First-principles data

[DFT (r2SCAN)] anatase TiO2 [I41/amd]: volumetric mass density = 3.88 g/cm3, atomisation energy per atom = 6.77 eV per atom; vs measured: density = 3.895 g/cm³ (anatase, from unit cell), cohesive energy = 6.5625 eV per atom (anatase, 0 K)
[DFT (r2SCAN)] ScNi2B2C [I4/mmm]: volumetric mass density = 5.43 g/cm3, energy relative to the most stable decomposition products = -13 meV atom⁻¹, atomisation energy per atom = 6.09 eV per atom, Fermi-level density of states = 0.54 per eV per atom
[r2SCAN+rVV10] ThNH [No. 216]: volumetric mass density = 9.43 g/cm3, energy relative to the most stable decomposition products = -120 meV atom⁻¹, atomisation energy per atom = 5.99 eV per atom
[r2SCAN+rVV10] Ca₂InN [No. 194]: volumetric mass density = 3.83 g/cm3, atomisation energy per atom = 3.77 eV per atom, Fermi-level density of states = 0.321 per eV per atom; vs measured: Ca2InN (orthorhombic): density = 3.915 g/cm³ (single crystal, 160 K, X-ray density from lattice parameters)